Crystal  Symmetry  Method  Shortest distance between two atoms [Å]
monoclinic Mg1 Se2  C2/m, monoclinic  GGA-PBEsol  2.409